Simulation summary

| Crystal | Space group | Case | Method | Remark | Result |
|---|---|---|---|---|---|
| antiparallel bilayer SnS2 halfway between the AbC AcB and AbC BaC stackings | - | at -2% biaxial strain, sites lettered from the bottom, anions in capitals | r2SCAN+rVV10 | not checked against measurements | energy relative to AbC AcB stacking 14.45 meV per unit cell; interlayer spacing between the facing atomic planes 3.219 Å |
| bond scission in a free ZrF(OH)2 molecule to form ZrF(OH) and OH | - | - | B2GP-PLYP-D3(BJ)//ωB97X-D3(BJ) | not checked against measurements; a ground state's spin is unsure | bond dissociation energy at 0 K 5.77 eV |
| elemental silicon | Fd-3m | interstitial chlorine atom at a pure-edge Lomer dislocation, Burgers vector 1/2⟨110⟩, line along ⟨110⟩, glide plane (001), core structure: 5/7 ring, one defect per 15.4 Å of line | HSE06 on r2SCAN geometries | not checked against measurements; the crystal between the cell's cores is strongly sheared | most stable charge state (at the core, Fermi level at mid-gap) 1 e; most stable charge state (in the bulk, Fermi level at mid-gap) 1 e; transition level above the bulk valence band (+1/0, in the bulk) 1.10 eV |
| hydrogen-passivated (2×1) reconstruction of the silicon (001) surface, outside the reaction site | - | reaction SiH2Cl2(g) → SiH2Cl* + Cl* (dissociative adsorption; SiH2Cl goes to the C atom and Cl to the Si atom) at the two atoms of one dimer (bare Si and bare C), 2.36 nm² cell | transition-state theory on ωB97M-V//r2SCAN+rVV10 with a CCSD(T) cluster correction | r2SCAN+rVV10 missed its lab check on barriers | log10 of the rate of crossing the barrier in s⁻¹ (from the gas at 1 Torr, per free site, 400 °C) 2.9; log10 of the rate of crossing the barrier in s⁻¹ (from the gas at 1 Torr, per free site, 600 °C) 2.7; log10 of the rate of crossing the barrier in s⁻¹ (from the gas at 1 Torr, per free site, 800 °C) 2.5; log10 of the rate of crossing the barrier in s⁻¹ (from the gas at 1 Torr, per free site, 1000 °C) 2.5; log10 of the rate constant of crossing the barrier in s⁻¹ (from the adsorbed state, 400 °C) 10.6; log10 of the rate constant of crossing the barrier in s⁻¹ (from the adsorbed state, 600 °C) 10.9 |
| the gas-phase reaction InH2(NHtBu) → InH + tBuNH2 | - | - | transition-state theory on ωB97M(2)//PBE0-D3(BJ) | not checked against measurements | log10 of the high-pressure rate constant in s⁻¹ (200 °C) -9.2; log10 of the high-pressure rate constant in s⁻¹ (300 °C) -5.3; log10 of the high-pressure rate constant in s⁻¹ (400 °C) -2.5 |
| MoP | P-6m2 | free-standing 0.8 nm thick (0001) film, 5 atomic layers, both faces Mo-terminated, with 5.5 Cl atoms/nm² adsorbed in an ordered layer on the top face, 300 K, current along [11-20] | RPBE on rescaled r2SCAN geometries | not checked against measurements; the adsorbed atoms are so close that they probably repel and overlap | ballistic conductance per width (Fermi level shifted by -0.2 eV) 8.45 G₀/nm; ballistic conductance per width (Fermi level shifted by -0.1 eV) 8.05 G₀/nm; ballistic conductance per width (Fermi level shifted by +0.1 eV) 5.54 G₀/nm; ballistic conductance per width (Fermi level shifted by +0.2 eV) 5.23 G₀/nm |
| carbon | Fd-3m | C_i, in its lowest form at each charge | HSE06 | the spin is unsure | transition level above valence band (+1/0) 1.09 eV; pressure coefficient of the transition level's height above the valence band (+1/0) 1 meV/GPa; pressure coefficient of the transition level's depth below the conduction band (+1/0) 4 meV/GPa |
| gas-phase reaction SeH(OEt) → Se + EtOH | - | - | transition-state theory on r2SCAN-D4//PBE0-D3(BJ) | not checked against measurements; the products need a change of spin | log10 of the high-pressure rate constant in s⁻¹ (200 °C) -4.6; log10 of the high-pressure rate constant in s⁻¹ (300 °C) -1.5; log10 of the high-pressure rate constant in s⁻¹ (400 °C) 0.7 |
| niobium disilicide | P6_222 | free-standing (0001) slab, 0.22 nm thick,, 1 atomic layer, 300 K, current along [10-10] | r2SCAN | not checked against measurements; magnetic here, unlike the bulk, perhaps spuriously; another spin state competes | ballistic conductance per width (Fermi level shifted by -0.2 eV) 4.39 G₀/nm; ballistic conductance per width (Fermi level shifted by -0.1 eV) 4.69 G₀/nm; ballistic conductance per width (Fermi level shifted by +0.1 eV) 5.12 G₀/nm; ballistic conductance per width (Fermi level shifted by +0.2 eV) 5.43 G₀/nm |
| clean TiN(100) | - | reaction RuCp2 → C10H9Ru* + H* (by C-H scission, with the H going to the surface's N; RuCp2 = bis(cyclopentadienyl)ruthenium) at a full inhibitor layer of 3-hexyne (bound by hexyne → C6H9* + ½ H2; 2.8 per nm²), 1.78 nm² cell, gas at 10 Pa | transition-state theory on r2SCAN+rVV10 | not checked against measurements; a spectator ligand has slipped on or left its metal; an unconfirmed saddle; its electronic state is in doubt; the product can fall back, so it assumes a further step that takes 1 s; with estimated vibrations | log10 of the net rate per site in s⁻¹, ignoring competing reactions (150 °C) -39.2; log10 of the net rate per site in s⁻¹, ignoring competing reactions (250 °C) -34.0; log10 of the net rate per site in s⁻¹, ignoring competing reactions (350 °C) -30.5 |
| alpha-germanium | - | Au_Ge, net spin 0 μB at charge -1 and 1 μB at charge -2 | HISS | the spin is unsure; such values missed their lab check | emission width at 0 K (electron capture at charge -1) 0.08 eV; emission width at 0 K (hole capture at charge -2) 0.08 eV |
| [MoO3(C9H6NO)(OH)]2− in water | - | distorted octahedral, singlet, ligand bound by 1 phenolic O and 1 ring N; ligand, in any protonation state: 8-hydroxyquinolinate | ωB97M-V/SMD//B3LYP-D4 with no outer waters | - | HOMO energy -7.550 eV; LUMO energy (may be a diffuse state) 0.409 eV; continuum solvation energy -885.7 kJ/mol; dipole moment (about the center of mass) 21.09 D |
| amorphous WO3 with an OH density of 4.1 nm⁻², as a model of native W oxide | - | reaction O-H* + Ru(C6H6)(chd) → O-Ru(C6H6)(chd·H)* (Ru(C6H6)(chd) = (benzene)(1,3-cyclohexadiene)ruthenium), 1.46 nm² cell | HSE06-D3(BJ)//r2SCAN+rVV10 | not checked against measurements; one patch of a glass that a learned potential made | reaction energy (from the separated reactants to the adsorbed products) -1.30 eV |
| formation of cyclo[C(CC)CHCHCHCH]* and H* from cyclo[C(CHC)CHCHCHCH]* on the Mo(110) facet | - | - | harmonic transition-state theory on optB88-vdW//rev-vdW-DF2 | the same calculation in rev-vdW-DF2 missed its lab check on barriers | log10 of the forward rate constant in s⁻¹ (200 °C) 5.4; log10 of the forward rate constant in s⁻¹ (300 °C) 6.8; log10 of the forward rate constant in s⁻¹ (400 °C) 7.8; log10 of the backward rate constant in s⁻¹ (300 °C, per site at unit coverages) 4.5 |
| gas-phase dissociation SnCl3(OEt) → SnCl2(OEt) + Cl | - | - | r2SCAN-D4//ωB97X-D3(BJ) | not checked against measurements | bond dissociation energy at 0 K 3.48 eV |
| a-InGaZnO (In:Ga:Zn = 1:3:6) | - | O atom (bonded to 2 Ga and 2 Zn at 1.85 to 2.16 Å), defect-free, quenched sample 3 | HSE06 on r2SCAN geometries | such values missed their lab check; a learned potential made the glass | quadrupole coupling C_Q of ¹⁷O 3.88 MHz |